ordered CdGeSb1.5P0.5 in C2
functional: HSE06
calculated min. direct gap: 0.44 eV
calculated SOC-corrected band gap: 0.32 eV

V5Si3N in P63/mcm, temperature: 300
functional: r2SCAN
remark: without scattering by electrons; metallic, and in good metals electrons carry most of the heat; the lattice part leaves out scattering by electrons, so may be too high
max. principal κ_L (300 K, BTE, r2SCAN): 21.19 W/mK
Tr(κ_L)/3 of the isotopically pure material at 300 K (BTE, r2SCAN functional): 17.75 W/mK
κ_ph,a (300 K, r2SCAN BTE): 15.78 W/mK
lattice thermal cond. κ_latt ∥ b (T = 300 K, r2SCAN, Boltzmann eq.): 15.78 W/mK
lattice contribution to the c-axis thermal conductivity at 300 K from Boltzmann transport theory at the r2SCAN level: 21.19 W/mK